r2SCAN+rVV10 predicts that a Cl atom (in BCl2; bonded to B, and to Ni of the surface) of reacted BCl3 (split into BCl2 (on Ni and Si) and Cl (on Si)) on bare NiSi(010), in the setting Pnma, whose b is the shortest axis (coverage 0.89 per nm²) (remark: the thin slab distorts; the surface is metastable, as it has a lower form; other products may be lower) has a Cl–B bond length of 1.90 Å, an adsorbate–substrate bond distance d(Cl–Ni) of 2.40 Å and a z coordinate relative to the highest non-hydrogen atom of the slab without adsorbate of 2.2 Å. r2SCAN+rVV10 predicts that a Cl atom (bonded to B; one of 3 alike) of gaseous boron trichloride (BCl3) (isolated molecule) has a Cl–B bond length of 1.74 Å. r2SCAN+rVV10 predicts that a Cl atom (bonded to B, and to W of the surface; one of 3 alike) of intact adsorbed BCl3 on bare (110)-oriented tungsten surface (adsorbed at an areal density of 0.88/nm²) (remark: at best metastable, as a reacted form is lower) has a Cl–B bond length of 1.89 Å, an adsorbate–substrate bond distance d(Cl–W) of 2.54 Å and a z coordinate relative to the highest non-hydrogen atom of the slab without adsorbate of 2.6 Å. r2SCAN+rVV10 gives a Cl atom (in BCl2; bonded to B, and to Ru of the surface; one of 2 alike) of the adsorbed product of the step BCl3 → BCl2* + Cl* on bare (0001)-oriented ruthenium surface (adsorbed at an areal density of 0.99/nm²) (remark: the product may have lower forms) a Cl–B bond length of 1.89 Å, an adsorbate–substrate bond distance d(Cl–Ru) of 2.49 Å and a z coordinate relative to the highest non-hydrogen atom of the slab without adsorbate of 2.5 Å. r2SCAN+rVV10 predicts that a Cl atom (bonded to B; one of 3 alike) of intact adsorbed BCl3 on bare Si(100) p(2×2) surface with tilted dimers (adsorbed at an areal density of 0.85/nm²) (remark: at best metastable, as a reacted form is lower) has a Cl–B bond length of 1.84 Å and a z coordinate relative to the highest non-hydrogen atom of the slab without adsorbate of 2.4 Å. r2SCAN+rVV10 predicts that a Cl atom (in BCl2; bonded to B, and to Ir of the surface) of the adsorbed product of the step BCl3 → BCl2* + Cl* on bare (111)-oriented iridium surface (adsorbed at an areal density of 0.98/nm²) (remark: the product may have lower forms) has a Cl–B bond length of 1.93 Å, an adsorbate–substrate bond distance d(Cl–Ir) of 2.46 Å and a z coordinate relative to the highest non-hydrogen atom of the slab without adsorbate of 2.5 Å.